Compound & Symmetry & Method & Remark & Result \\
\hline
monoclinic RuKF$_{4}$ & P2$_{1}$/c & r²SCAN & the magnetic order is undecided & maximum atomic magnetic moment μ$_{max}$ 0.63 μB; magnetisation μ$_{0M}$ 0.13 T; energy change from FM to the most stable non-FM ordering 0.0 meV per magnetic atom \\
tetragonal Co$_{4}$YP$_{3}$ & P4/mmm & PBE, from the elastic constants & - & polycrystalline P-wave velocity V$_{P}$ 6.72 km s⁻¹; polycrystalline transverse sound velocity 3.87 km s⁻¹; θ$_{D}$ from the elastic constants C$_{ij}$ 544 K \\
orthorhombic Ra$_{2}$OSe & Pmmn & r²SCAN & - & VB-edge O(p) orbital fraction 51 % \\
monoclinic HgNa$_{2}$S$_{2}$ & C2/m & r²SCAN+rVV10 & - & magnetization M 0.00 μB per atom \\
monoclinic PaBa$_{2}$TlO$_{6}$ & P2$_{1}$/c & PBEsol, harmonic & - & softest optical mode frequency at q = 0 in GGA-PBEsol (negative if unstable) 59 1/cm; highest Γ-point phonon frequency without LO-TO splitting (PBEsol) 674 1/cm; lowest cell-doubling zone-boundary phonon frequency from PBEsol (imaginary frequencies given as negative) 41 1/cm; most negative phonon frequency (PBEsol, 0 if no imaginary modes) 0 1/cm; PBEsol highest phonon frequency ω$_{max}$ 677 1/cm; centroid of the PBEsol phonon density of states 233 1/cm \\
triclinic VCrMnO$_{6}$ & P-1 & r²SCAN+U & - & ΔE$_{f}$ -2.15 eV/atom \\
orthorhombic IrRe & Pmma & GGA-PBE & - & magnetization M 0.00 μB per atom \\
K2TcCl6 & Fm-3m & r²SCAN+rVV10 & - & V/N 25.4 Å^3/atom \\
BaPbSiO3(SeO3) & P1 & r²SCAN & - & density 5.55 g cm⁻³; formation energy ΔE$_{cp}$ relative to the most competing phases 34 meV/atom; cohesive energy 5.09 eV/atom \\
rhombohedral Hf$_{2}$CaN$_{2}$Se$_{2}$ & R-3m & GGA-PBE & - & V/N 17.7 Å^3/atom \\
Mo2Cl7 & Cmm2 & r²SCAN+U+rVV10 & - & V/N 27.3 Å^3/atom \\
tetragonal Rb$_{3}$CsCl$_{4}$ & P4/mmm & r²SCAN+rVV10 & - & density 3.61 g cm⁻³; formation energy ΔE$_{cp}$ relative to the most competing phases 4 meV/atom; cohesive energy 3.36 eV/atom \\